DFT results

the Ta-V-Pt compound TaVPt₂ [P4/mmm] was studied in r²SCAN, where its bare Drude plasma energy equals 4.60 eV, its minimum unscreened plasma energy over polarizations equals 4.23 eV, its lowest plasmon energy equals 14.26 eV, its −ε′/ε″ (633 nm) equals 0.05, its solar absorptance of an opaque sample equals 39 % and its luminous transmittance of a 10 nm thick film equals 17 %.

Within r²SCAN, praseodymium disilicide [I4₁/amd] is found to have a bare Drude plasma energy of 5.53 eV, a minimum unscreened plasma energy over polarizations of 5.29 eV, a lowest plasmon energy of 15.07 eV, a −ε′/ε″ (633 nm) of 0.31, a solar absorptance of an opaque sample of 35 % and a luminous transmittance of a 10 nm thick film of 24 %.

Within r²SCAN, TlCu₄S₃ (thallium copper sulfide) [P4/mmm] is found to have a bare Drude plasma energy of 2.22 eV, a minimum unscreened plasma energy over polarizations of 1.24 eV, a lowest plasmon energy of 0.89 eV, an extent of the optically clear region above the plasmon energy of 0.38 eV, a solar absorptance of an opaque sample of 70 % and a luminous transmittance of a 10 nm thick film of 53 %.

BaInSn3 [Cmcm] was studied in r²SCAN, where its bare Drude plasma energy equals 5.04 eV, its minimum unscreened plasma energy over polarizations equals 1.50 eV, its lowest plasmon energy equals 10.99 eV, its solar absorptance of an opaque sample equals 37 %, its luminous transmittance of a 10 nm thick film equals 19 % and its width of the hyperbolic region equals 0.62 eV.